InCuPdZr (F-43m, No. 216) | PBEsol | electronic density of states near the Fermi level (within about 0.4 eV): 0.422 states/eV per atom
Pt5Cr (Pm, No. 6), +2.4% uniaxial deformation along [010] | vdW-DF-C09 | electronic density of states near the Fermi level (within about 0.4 eV): 1.232 states/eV per atom | largest on-site spin moment: 2.670 μB
Nb9S8 (P1, No. 1) | PBEsol | electronic density of states near the Fermi level (within about 0.4 eV): 0.449 states/eV per atom
AgSb2F12 (silver(II) hexafluoroantimonate) (P-1, No. 2) | HSE06+D3(BJ) | electronic density of states near the Fermi level (within about 0.4 eV): 0.164 states/eV per atom
GaIn5As2Sb4 (Pm, No. 6), +0.5% uniaxial deformation along [010] | PBEsol (remark: doubtful) | electronic density of states near the Fermi level (within about 0.4 eV): 0.468 states/eV per atom
FeCrTa2 (P42/mmc, No. 131) | PBEsol+SOC | electronic density of states near the Fermi level (within about 0.4 eV): 0.788 states/eV per atom | largest on-site spin moment: 0.498 μB | largest absolute orbital contribution to an atom's magnetic moment: 0.018 μB
Hf5S6Te4 (P3m1, No. 156) | r²SCAN+D3(BJ) | electronic density of states near the Fermi level (within about 0.4 eV): 0.207 states/eV per atom
PtWGe (Pnma, No. 62) | PBEsol | electronic density of states near the Fermi level (within about 0.4 eV): 0.639 states/eV per atom | polycrystalline shear modulus in the Voigt-Reuss-Hill approximation: 67.04 GPa | Hill Young's modulus EH: 184.5 GPa | polycrystalline Poisson's ratio ν (Hill average): 0.376 | polycrystalline longitudinal sound velocity: 4.501 km/s | aggregate shear-wave velocity VS: 2.007 km/s
NbLa4Se2S (Fmmm, No. 69) | vdW-DF2 | electronic density of states near the Fermi level (within about 0.4 eV): 0.993 states/eV per atom
tetrataenite (FeNi) | GAM (remark: not the ground state) | electronic density of states near the Fermi level (within about 0.4 eV): 1.268 states/eV per atom | largest on-site spin moment: 3.074 μB | spin-orbit-induced magnetic anisotropy energy (positive for an easy axis): 0.065 meV atom⁻¹ | magneto-crystalline anisotropy energy (MAE) per volume (positive values favour an easy axis): 0.893 MJ/m³ | element-resolved orbital moment for the most magnetic element: 0.104 μB; vs lab value: Fe0.5Ni0.5 (alloy, Fm-3m): ordered moment = 2.54 μB (single crystal, for Fe, 300 K, disordered, neutron scattering); FeNi (L1_0, P4/mmm): magnetic anisotropy constant = 1.3 MJ/m³ (298 K)
TaNbS4 (Cm) | r²SCAN+D3(BJ) | electronic density of states near the Fermi level (within about 0.4 eV): 0.598 states/eV per atom | ΔE relative to the Pm configuration: 0.762 meV atom⁻¹
mu-phase Fe6Ta7 | PBEsol | electronic density of states near the Fermi level (within about 0.4 eV): 1.073 states/eV per atom | spin polarization near EF: -12.54 % | largest on-site spin moment: 1.192 μB